Simulation summary

compound, symmetry, case, method, net moment [μB per atom]
MnAuZn6, P4/mmm, spins alternating (110) planes, GGA-PBEsol, 0.00
PtRuF₆ (platinum ruthenium fluoride), P312, -, r²SCAN, 0.00